amorphous Zn48Sn33W19 oxide was studied in r²SCAN with HSE06's shift (remark: a learned potential made the glass), where its calculated optical band gap (Tauc) equals 3.45 eV and its refractive index at 633 nm equals 2.053.
amorphous 78.6Ta2O5·21.4SiO2 was studied in r²SCAN (remark: a learned potential made the glass), where its static dielectric constant ε0 equals 16.2.
Within r²SCAN with HSE06's shift, amorphous Zr70Si20Ti10 oxide (remark: a learned potential made the glass) is found to have a calculated optical band gap (Tauc) of 4.71 eV and a refractive index at 633 nm of 2.052.
Si0.93Ti0.07Ox glass was studied in r²SCAN (remark: a learned potential made the glass), where its energy of formation equals -2.932 eV atom⁻¹.
amorphous 64ZrO2·36SiO2 was studied in r²SCAN with HSE06's shift (remark: a learned potential made the glass), where its calculated optical band gap (Tauc) equals 5.36 eV and its refractive index at 633 nm equals 1.948.
Within r²SCAN+D3, a-Ge21Se79 (remark: a learned potential made the glass) is found to have an energy of formation of -0.0979 eV atom⁻¹.
Co70Ga5B25 metallic glass was studied in r²SCAN (remark: a learned potential made the glass), where its mass density equals 8.197 g/cm³, its CN_avg equals 12.0, its mean bond distance equals 2.379 Å and its formation energy E_f equals -0.00569 eV atom⁻¹.
Within r²SCAN+rVV10, amorphous 88.9SiO2·7.8P2O5·3.3Al2O3 (remark: a learned potential made the glass) is found to have a mass density of 2.281 g/cm³, an E-modulus of 64.2 GPa, an average cation coordination of 4.01, a mean bond distance of 1.617 Å and a formation energy E_f of -2.86 eV atom⁻¹.